Simulation summary

Formula & Symmetry & System & Method & Remark & Defect formation enthalpy ΔHf [eV] \\
\hline
hexagonal NbSe2TaTe2 & #187 & neutral vacancy on the Te sublattice (V_Te), 24-atom host supercell, chemical potentials taken from the elemental phases & GGA-PBEsol & doubtful: it includes the strain energy of another functional's geometry & 2.06 \\
ZrWAl6 & C2/m & neutral Zr-on-Al antisite (next to 8 Al, 3 W and 1 Zr), under +1% of biaxial strain in the (001) plane ({101} on the underlying tetragonal axes), 24-atom cell, from the pure elements & GGA-PBEsol & - & 1.25 \\
rhombohedral AlGa2InO6 & #146 & neutral vacancy on the Ga sublattice (V_Ga) (site 2 of 2), 40-atom host supercell, chemical potentials taken from the elemental phases & MACE-MPA-0+D3(BJ) (machine-learned potential) & - & 8.61 \\
SiGe & Pmma & neutral Si vacancy, under -1.2% of biaxial strain in the (100) plane ({110} on the underlying cubic axes), 32-atom cell, Si-rich & SevenNet-0 (machine-learned potential) & - & 1.58 \\
trigonal Al2Ga3InSb6 & #156 & neutral vacancy on the Ga sublattice (V_Ga) (site 2 of 3), 36-atom host supercell, chemical potentials taken from the elemental phases & r²SCAN & doubtful & 2.50 \\
rhombohedral AlGaO3 & #148 & neutral Ga antisite on the Al site (Ga_Al), 40-atom host supercell, chemical potentials taken from the elemental phases & LDA & doubtful: it includes the strain energy of another functional's geometry & 3.15 \\
trigonal C3MoSi2 & #156 & neutral C antisite on the Mo site (C_Mo) (site 1 of 2), 48-atom host supercell, chemical potentials taken from the elemental phases & GGA-PBEsol & - & 2.19 \\
ScIn2AlO6 & R3 & neutral Al vacancy, 40-atom cell, from the pure elements & GGA-PBEsol & - & 12.94 \\
rock-salt CNb & - & neutral vacancy on the Nb sublattice (V_Nb), C-rich environment, 54 atoms per supercell & r²SCAN & doubtful & 2.70 \\
hexagonal CuPSr & #194 & neutral Cu self-interstitial (Cu_i), 24-atom host supercell, chemical potentials taken from the elemental phases & GGA-PBE & doubtful: it includes the strain energy of another functional's geometry & 2.90 \\
trigonal Se4SnTi & #156 & neutral vacancy on the Se sublattice (V_Se) (site 3 of 4), 24-atom host supercell, chemical potentials taken from the elemental phases & rVV10 & doubtful & 0.99 \\
hexagonal N2SZr2 & #194 & neutral vacancy on the S sublattice (V_S), 30-atom host supercell, chemical potentials taken from the elemental phases & GGA-PBEsol & - & 3.71 \\